Computed values

crystal  case  method  remark  result
bare Co(0001) slab  reaction Ru(EtCp)2 → C14H17Ru* + H* (by C-H scission; Ru(EtCp)2 = bis(ethylcyclopentadienyl)ruthenium) at a full inhibitor layer of ethanol (bound by EtOH → C2H5O* + ½ H2; 5.4 per nm²), less one molecule per cell,, 1.47 nm² cell, gas at 10 Pa  transition-state theory on rev-vdW-DF2//r2SCAN+rVV10  not checked against measurements; an unconfirmed saddle; assumes that the H is carried off; the reference layer relaxed to a lower form; with estimated vibrations  log10 of the net rate per site in s⁻¹, ignoring competing reactions (150 °C) -11.4; log10 of the net rate per site in s⁻¹, ignoring competing reactions (250 °C) -9.5; log10 of the net rate per site in s⁻¹, ignoring competing reactions (350 °C) -8.1
a-SiO2 with an OH site density of 4.1 sites/nm²  triethylaluminium adsorbed on a full inhibitor layer of (dimethylamino)trimethylsilane (bound by SiMe3(NMe2) + H* → SiC3H9* + C2H7N; 2.8 per nm²), 1.45 nm² cell  transition-state theory on optB88-vdW//r2SCAN+rVV10  not checked against measurements; one patch of a glass that a learned potential made; the slab has a lower form; with estimated vibrations  Arrhenius activation energy of molecular desorption (250 °C) 0.76 eV; log10 of the rate constant of molecular desorption in s⁻¹ (150 °C) 8.4; log10 of the rate constant of molecular desorption in s⁻¹ (250 °C) 10.2; log10 of the rate constant of molecular desorption in s⁻¹ (350 °C) 11.4